When the V_Ti–Ar complex in TiAl intermetallic (P4/mmm) (Ar adjacent to 4 Ti and 8 Al) is calculated with DFT (r2SCAN) (remark: run without spin, though r2SCAN would give the crystal moments), the smallest ħω of the three localized Ar modes in a rigid host lattice is 14 meV, the Ar vibrational energy ħω (middle of three modes, frozen host lattice) is 14 meV and the highest vibrational mode energy ħω of Ar (host atoms fixed) is 23 meV.